Computed values

With DFT-PBEsol, we obtain for antisite disorder in VSi2 (P6_222) (chemical long-range order 0.50 on a scale from 0 for random to 1 for ordered) (remark: the lattice partly rebuilt itself on relaxing; a cell changed shape, which a film might not allow) a typical V–V NN distance of 2.63 Å, a typical separation of V from its nearest Si neighbour of 2.44 Å and a typical Si–Si NN distance of 2.45 Å.